DFT results

Formula & Space group & System & Method & d(N–O) at the defect [Å] & Mean separation of the defect's aluminum atom from 2 neighbouring oxygen atoms [Å] \\
\hline
HfZrO4 & Pc & Al on Zr's site next to N on O's site, polar orthorhombic phase, Hf and Zr in alternate (001) planes, charge +1, at a 3-fold site of O, C1 symmetry & HSE06 at r2SCAN's lattice & 1.400 & 1.831 \\